Simulation summary

Al<sub>2</sub>Si<sub>2</sub>O<sub>7</sub> (space group #15), temperature: 300, grain: 20, mass of: Al, mass: 69.7 by Boltzmann equation in the hybrid HSE06, with Al's mass set to 69.7 => mean lattice thermal conductivity in grains of 20 nm at 300 K by the Boltzmann equation in HSE06, with one element's mass changed 4.54 W/(m K)
Ba<sub>2</sub>ZnAs<sub>2</sub> (space group #72), temperature: 300, grain: 20, mass of: As, mass: 121.8 by Boltzmann equation in the hybrid HSE06, with As's mass set to 121.8 => mean lattice thermal conductivity in grains of 20 nm at 300 K by the Boltzmann equation in HSE06, with one element's mass changed 0.74 W/(m K)